Simulation summary

rearranged form of bare monoclinic HfO2(001), then modified (added HCl: 0.9 per nm²), recoil ejection of Hf from the surface, kick along the outward normal to the Hf atom, which has 5 Hf-O and 1 Hf-Cl bonds to the surface and lies 1.97 Å below the highest atom, 1.06 nm² cell at 0 K by PBEsol on r²SCAN geometries (remark: not checked against measurements) → unrelaxed removal energy of neutral Hf (all atoms fixed) 24.41 eV
amorphous phase of In-Ga-Zn-O with 2:3:1 cation stoichiometry, O atom (bonded to 1 In and 2 Ga; 3.55 Å from the defect) at an O vacancy (charge 0; the missing O was bonded to 1 In and 2 Ga; nearest metals Ga at 1.6 Å, In at 1.7 Å, Ga at 2.2 Å, Zn at 2.9 Å and In at 3.1 Å) by DFT-r2SCAN (remark: such values missed their lab check; a learned potential made the glass) → ¹⁷O NMR quadrupolar coupling parameter C_Q 5.42 MHz, EFG tensor asymmetry 0.33
WCl6* → WCl5* + Cl* on the Si-terminated tetragonal WSi2(112) surface with 3.2 N(CH3)2/nm² preadsorbed, surface cell area 1.24 nm² by optB88-vdW//rev-vdW-DF2 (remark: the same calculation in rev-vdW-DF2 missed its lab check on clean surfaces' barriers; it may split as it lands) → reaction barrier measured from the adsorbed reactant 0.06 eV
bare (110)-oriented Mo, band of the C-H stretch of CH2 bonded to three Mo (the lower in wavenumber of 2 such; one mode per cell) at the reacting site after the step Me* → CH2* + H* (earlier: Me is adsorbed alone), cell area 1.1 nm² by rev-vdW-DF2 (remark: such values missed their lab check in r2SCAN+rVV10; the product may have lower forms) → harmonic frequency 2392 cm-1
reaction Ru(CO)4* → Ru(CO)3* + CO* on Ru/Si-terminated CsCl-type RuSi(110) precovered with 3.1 N(CH3)2 per nm², surface cell area 0.97 nm² by r²SCAN+rVV10//rev-vdW-DF2 (remark: the same calculation in rev-vdW-DF2 missed its lab check on clean surfaces' barriers; the surface itself rearranges; the clean surface's value is doubtful) → change in transition-state energy from the clean surface, with both energies relative to the gas 0.42 eV
Fe cluster with 4 atoms on Rh(111), unreacted on the surface by r²SCAN+rVV10 (remark: this method missed its lab check; the slab's magnetism may be an artefact) → E(heaped or upright) − E(flat-lying) 1.49 eV
the reaction C2H5* → CH3* + CH2* on Al-terminated Ni2Al3(10-11) by harmonic transition-state theory on rev-vdW-DF2 (remark: this method missed its lab check on barriers) → log₁₀ of the forward rate constant k_f (s⁻¹) at 200 °C -6.5, log₁₀ of the forward rate constant k_f (s⁻¹) at 300 °C -3.1, log₁₀ of the forward rate constant k_f (s⁻¹) at 400 °C -0.6, base-10 logarithm of the per-site reverse rate constant in s⁻¹ at 300 °C and unit coverages -7.7
gas-phase conversion of IrCl3 to Ir(SiCl3)Cl2 via silylation by SiHCl3 with release of HCl by PW6B95-D3(BJ)//ωB97X-D3(BJ) (remark: not checked against measurements; strong spin-orbit coupling is left out) → ΔH_rxn at 298 K -84.4 kJ/mol
thermal atomic layer deposition of CoAl on the Al/Co-terminated CoAl(110) surface using Co(Me-amd)2 followed by Al(CH3)3, doses: 10 Pa for 2 s then 100 Pa for 10 s, with 5 s purges, Me-amd: N,N'-dimethylacetamidinate by a mean-field microkinetic model on optB88-vdW//rev-vdW-DF2 (worse than guessing on published processes) (remark: this model missed its lab check; the model has no sink for the precursor's carbon, so any that stays limits growth; no growth of CoAl, with solid C favoured; that may be false, as this functional puts deposition too far uphill; not yet steady) → net Co loading per cycle at T = 100 °C 0.018 atoms/nm²
the reaction O3* → O2* + O* on Ir(111) precovered with 7.8 CO per nm², 1.03 nm² cell by r²SCAN+rVV10//rev-vdW-DF2 (remark: the same calculation in rev-vdW-DF2 missed its lab check on clean surfaces' barriers; the layer rearranges into a higher form than its reference, and a lower one may exist; an adsorbed state may be short-lived; it may split as it lands; no saddle, as the path falls straight to the products; the top lies below the separated reactants or products) → peak energy of the proposed reaction pathway with respect to the adsorbed reactant -0.06 eV
gaseous IrH(SiH2Cl)Cl(CO)3 by ωB97X-D3(BJ) → permanent dipole moment 4.25 D
zinc blende AlN with Sr on 8.33% of the cation sites and Zr on 8.33% of the cation sites, stress-free, one quasi-random Al40Sr4Zr4N48 cell by r²SCAN+rVV10 → average effective coordination number of Al 4.0, average bond length of Al 1.907 angstrom, average effective coordination number of Zr 4.0, average bond length of Zr 2.071 angstrom, average effective coordination number of Sr 4.0, average bond length of Sr 2.389 angstrom